Simulation summary

formula, space group, system, method, remark, result
CaLa2VO6, R-3, -, r2SCAN+rVV10, -, largest atomic spin magnetic moment 0.925 μB
In2Al5P3As4, R3m, -, SCAN+rVV10, -, mean atomic volume 23.1 Å3/atom
Rb2SeCl4I2, I4/mmm, -, GGA-PBEsol, -, average ε_∞ 5.202; static refractive index n(0) averaged over directions 2.281
Au5Ag intermetallic, P-62m, -, r²SCAN, -, frequency of the lowest Γ-point optical mode (negative values denote imaginary frequencies) 41.50 cm^-1
Sr2Ca2Ru4SiGe3, I4mm, +1.6% (001) biaxial strain, MACE-MPA-0 (machine-learned potential), without LO-TO splitting, maximum zone-center phonon frequency (no LO-TO splitting) 323 cm^-1
Rb4SnGe3Sb2Bi2, Cm, -, HISS, -, conduction-band effective mass 0.08 mₑ
La2Ru2GeSi, P4mm, -, GGA-PBEsol, -, DOS within ~0.2 eV of E_F 0.755 states/eV per atom; Voigt–Reuss–Hill shear modulus 39.68 GPa; modulus of elasticity (Hill average) 102.0 GPa; stiffness matrix element C11 180.8 GPa; stiffness matrix element C12 76.69 GPa; stiffness matrix element C13 40.81 GPa
BeCN2, I-4m2, uniaxial strain ∥ [001]: -2%, GGA-PBEsol, -, elastic strain energy 4.675 meV atom⁻¹; axial stress under uniaxial loading (tensile positive) -7.673 GPa
magnesium zinc sulfide (Mg2Zn5S7), R3m, -, GGA-PBEsol, -, compression modulus 71 GPa
Mg4PtCu, I422, -, BEEF-vdW, -, E_f -0.39 eV atom⁻¹
Pd10ZnHg intermetallic, C2/m, -, DFT-LDA, -, DOS within ~0.4 eV of E_F 1.192 states/eV per atom
Zn2SeS, Cm, -, r²SCAN, -, average ε_∞ 5.847; static refractive index n(0) averaged over directions 2.418